Simulation summary

Hf2Sc2N3 (space group C2/m, no. 12)
functional: DFT (r2SCAN)
magnetic moment: 0.00 μB per atom